Calculated properties

Q: What does r2SCAN give for Heusler Ni$_{2}$VGa (r2SCAN structure) (remark: the lattice has imaginary phonons at 295 K in one or more functionals)?
A: The Sharvin conductance per unit area through the (001) plane is 0.652 ×10¹⁵ S/m², the Sharvin conductance per unit area through the (110) plane is 0.669 ×10¹⁵ S/m² and the Sharvin conductance per unit area through the (111) plane is 0.692 ×10¹⁵ S/m².

Task: estimate the PBEsol result for a single Zn adatom on bare α-quartz SiO2(0001), closed by siloxane bridges (remark: the same calculation in r2SCAN+rVV10 missed its lab check on barriers).
Answer: lowest hopping diffusion barrier 0.003 eV and hopping diffusion barrier E$_{hop}$ along the next-easiest direction after the easiest 0.005 eV

Task: estimate the HSE06 + Boltzmann transport with a constant mean free path result for HfIrSn intermetallic (No. 189) (r2SCAN structure) (remark: not checked against measurements).
Answer: transverse Lorentz-force magnetoresistance Δρ/ρ (mean over three axes, B × MFP = 100 T nm) 0.75 %, transverse Lorentz-force magnetoresistance Δρ/ρ (mean over three axes, B × MFP = 1000 T nm) 35 %, ordinary (orbital) longitudinal magnetoresistance averaged over three axes at a field–mean-free-path product of 100 T nm 0.32 % and ordinary (orbital) longitudinal magnetoresistance averaged over three axes at a field–mean-free-path product of 1000 T nm 7.9 %

Q: What does CCSD(T)//PBE0-D3(BJ) give for the gas-phase reaction BiH2(NCO) → BiH + HNCO (remark: not checked against measurements; spin-orbit coupling is treated only roughly)?
A: The ΔH_298K for the reaction is 19.6 kJ mol⁻¹.

Q: What does rev-vdW-DF2 give for Al(C2H5)3Cl adsorbed on Al-terminated θ-CuAl2(001)?
A: The sum of net atomic Bader charges over the adsorbate is -0.94 e, the adsorption-induced work function shift Δφ for a surface area of 1.46 nm² per adsorbate is 0.28 eV and the highest-frequency harmonic mode of the adsorbate is 2994 cm⁻¹.

Q: What does B3LYP-D4/C-PCM with no outer waters give for the [Co(C$_{2}$H$_{8}$N$_{2}$)(H$_{2}$O)$_{4}$]2+ cation in aqueous media (octahedral, quartet, ligand bound by 2 amine N; ligand, in any protonation state: ethylenediamine)?
A: The O–H bond length for the most positively charged H is 0.971 Å, the zero-point energy (ZPE) is 557.2 kJ mol⁻¹ and the Co coordination number is 6.

Q: What does optB88-vdW//rev-vdW-DF2 give for the Langmuir–Hinshelwood reaction NH$_{3}$* + Cl* → NH$_{2}$* + HCl* on the Si termination of PtSi(011) (axis convention b < a < c) (remark: the same calculation in rev-vdW-DF2 missed its lab check)?
A: The transition-state energy relative to the separately adsorbed reactants is 1.30 eV.

Task: estimate the HSE06-D3(BJ)//r²SCAN+rVV10 result for the reaction PCl3 → PCl2* + Cl* on H-passivated Ge(100)-2×1 with each dimer atom bonded to one H (1.28 nm² cell) (remark: not checked against measurements; other bonds change too).
Answer: adsorbed-product state energy with respect to the isolated reactants 0.03 eV

Q: What does r²SCAN-D4//ωB97X-D3(BJ) give for the gas-phase dissociative ionization e⁻ + Y(OMe)2 → Y(OMe) + OCH3⁺ (rearranged) + 2 e⁻ (remark: not checked against measurements)?
A: The thermochemical threshold E$_{th}$(0 K) is 12.06 eV.

Q: What does transition-state theory on ωB97M-V//r²SCAN+rVV10 give for the ligand transfer O* + SF4 → O-SF3* + F*, which hands F to a top Mg atom (originally bonded to 5 O) on bare MgO(100) (1.41 nm² cell) (remark: not checked against measurements)?
A: The log10 of the unimolecular rate constant in s⁻¹ at 150 °C, adsorbed state to transition state is 6.9, the log10 of the unimolecular rate constant in s⁻¹ at 250 °C, adsorbed state to transition state is 8.0 and the log10 of the unimolecular rate constant in s⁻¹ at 350 °C, adsorbed state to transition state is 8.8.

Task: estimate the scalar-relativistic PBE0 result for a two-atom system of uncharged P and Kr in free space (lowest electronic state found, head-on collision, by centre-of-mass energy) (remark: not checked against measurements).
Answer: turning-point distance for a collision energy of 1 eV 2.539 Å, turning-point distance for a collision energy of 3 eV 1.984 Å, turning-point distance for a collision energy of 10 eV 1.616 Å, turning-point distance for a collision energy of 30 eV 1.336 Å, turning-point distance for a collision energy of 100 eV 1.032 Å and turning-point distance for a collision energy of 300 eV 0.750 Å

Task: estimate the LAK on r²SCAN geometries result for an In atom (neighbours O at 2.12, 2.15, 2.21 and 2.28 Å; H at 1.73 Å; nearest metal In at 3.28 Å; 1.73 Å from the defect) at interstitial H (charge -1; as H on metal; nearest metals In at 1.7 Å, Zn at 2.8 Å, In at 3.1 Å, Ga at 3.2 Å and Ga at 3.2 Å) in amorphous 3:2:1 indium-gallium-zinc oxide (remark: such values missed their lab check, which had only other elements; a learned potential made the glass; usually not the lowest form at this charge; the sign means little, as η is near 1).
Answer: ¹¹⁵In C_Q 468 MHz and electric-field-gradient (EFG) asymmetry η 0.94

Q: What does PBEsol (partly with r²SCAN force constants) + T-matrix and Boltzmann transport give for Co replacing Al in alpha-Al$_{2}$O$_{3}$ (No. 167) (charge -1, 3 unpaired electrons, no free-carrier scattering, 1e20 defects/cm³, averaged over directions) (remark: the same calculation in r2SCAN missed its lab check on dopants that give free carriers; the defect's scattering is probably a little low; leaves out scattering by the defect's spin or reorientation)?
A: The κ$_{L}$ reduction at 300 K is 17 % and the added lattice thermal resistivity Δ(1/κ$_{L}$) at 300 K is 5.7 m K/kW.

Task: estimate the r2SCAN result for a Zn atom (bonded to 5 O; 3.66 Å from the defect) at interstitial H (charge -1; as H on metal; nearest metals Zn at 1.6 Å, Zn at 1.7 Å, Zn at 2.2 Å, Zn at 2.8 Å and Zn at 3.2 Å) in amorphous Ga-Zn-O with Ga:Zn = 1:5 (remark: such values missed their lab check; a learned potential made the glass; usually not the lowest form at this charge; includes a lasting rearrangement of the glass).
Answer: ⁶⁷Zn quadrupole coupling C_Q (eQV_zz/h) -18.5 MHz and electric-field-gradient (EFG) asymmetry η 0.81

Q: What does PBEsol on r²SCAN+rVV10 geometries give for a (001) superlattice of rock-salt MgO and BeO (4 and 2 cation planes in turn, stress-free, space group Pmn21, pseudocubic axes a ≤ b) (remark: this method missed its lab check; the rock-salt cell is probably only metastable)?
A: The ε$_{∞}$,aa is 3.22, the high-frequency dielectric constant along b is 3.22 and the high-frequency dielectric constant along c is 3.24.

Q: What does RPBE//r²SCAN+rVV10 give for the reaction Hf* + 4 F* + 3 Zn(C2H5)2(g) → Hf vacancy + HfF(C2H5)3(g) + 3 ZnF(C2H5)(g) at a top Hf atom (originally bonded to 5 F and 1 O) on amorphous HfO2 with 6.7 F per nm² (1.19 nm² cell) (remark: r2SCAN+rVV10 missed its lab check on which materials etch; one patch of a glass that a learned potential made; the surface is metastable, as it has a lower form)?
A: The total reaction energy per atom removed is 5.15 eV.

Task: estimate the TASK result for an O vacancy near the interface of monoclinic HfO2(001) on amorphous SiO2 (3.4 Å into the monoclinic HfO2 from interface 1, at a site bonded to 3 Hf) (remark: one site in one model; the same calculation in HSE06 missed its lab check).
Answer: U_eff = E(q+1) + E(q−1) − 2E(q) at q = -1 -0.62 eV

Task: estimate the PBE0-D3(BJ)//ωB97X-D3(BJ) result for the SnFBr$_{2}$ + F channel of gas-phase SnF$_{2}$Br$_{2}$ dissociation (remark: not checked against measurements).
Answer: D_0 4.38 eV

Q: What does scalar-relativistic PBE0 give for a two-atom system of uncharged Ga and Hf in free space (lowest electronic state found, relative to the separate atoms) (remark: not checked against measurements)?
A: The pair potential V(r) at r = 0.35 Å is 7833.6 eV, the pair potential V(r) at r = 0.4 Å is 5276.6 eV, the pair potential V(r) at r = 0.45 Å is 3687.0 eV, the pair potential V(r) at r = 0.5 Å is 2646.4 eV, the pair potential V(r) at r = 0.6 Å is 1415.5 eV and the pair potential V(r) at r = 0.7 Å is 771.6 eV.

Task: estimate the optB88-vdW//rev-vdW-DF2 result for the reaction SiHOC(CH3)(CHC(CH3)(O))* → acac* + SiH* on Ir(211) (acac: acetylacetonate) (remark: not checked against measurements).
Answer: reaction energy with each species adsorbed separately -0.43 eV

Q: What does ωB97M-V/SMD//B3LYP-D4 give for the cleavage of the Si–Ge bond by aqueous HF$_{2}$⁻ in the SiH(OH)$_{2}$-GeH$_{3}$ cluster model of SiGe (3 further explicit waters, etchant at 1 mol/L, associative path) (remark: this method missed its lab check; ωB97M-V's barriers for Ge and SiGe are far above those from measured etch rates)?
A: The Gibbs free energy barrier at 25 °C (largest rise from the reactants or any preceding minimum) is 45.6 kJ mol⁻¹, the log10 of the Eyring rate constant per bond (s⁻¹) at 25 °C and 1 M etchant is 4.8 and the log_10 of the per-bond second-order Eyring rate constant (M⁻¹ s⁻¹) at 25 °C in the dilute limit is 4.8.

Task: estimate the r2SCAN result for Be on Al's site next to a vacancy of Al in wurtzite AlN (P63mc) (net spin 0 μB at charge 0 and 1 μB at charge -1) (remark: the spin is unsure; may be a broken-symmetry spin state).
Answer: generalized coordinate change ΔQ, charge states 0/-1 0.93 amu^½ Å and maximum displacement of any atom between the q = 0 and q = -1 geometries 0.10 Å

Q: What does r²SCAN + harmonic transition-state theory give for a regular As-As bond near the interface of Al2O3 on As-terminated In0.5Ga0.5As(001) (1.2 Å into the In0.5Ga0.5As from interface 1, the upper As-terminated (001) face of In0.5Ga0.5As against Al2O3, total charge 0, reaction: among the atoms of As-As + HF, a step that breaks As-As, Al-O and F-H and forms As-As, As-H, Al-F and Al-F) (remark: one path at one site in one model; a more direct path may be much lower; an end point may not be fully relaxed; only H's modes are counted, with one too many at the saddle; no tunnelling; not checked against measurements)?
A: The factor by which the reverse reaction is faster with hydrogen than with deuterium at 125 °C is 0.8 and the factor by which the reverse reaction is faster with hydrogen than with deuterium at 400 °C is 0.9.

Task: estimate the B2GP-PLYP-D3(BJ)//ωB97X-D3(BJ) result for the gas-phase dissociative electron attachment e⁻ + TiCl2(NH2)2 → TiCl(NH2)2⁻ + Cl (remark: not checked against measurements; a ground state's spin is unsure).
Answer: thermochemical threshold E$_{th}$(0 K) 3.89 eV